Computed values

## GeSiO4 (P21/c), (010) surface, 8.7 Å film
r²SCAN+D3(BJ)-ATM results
electron affinity χ: 5.02 eV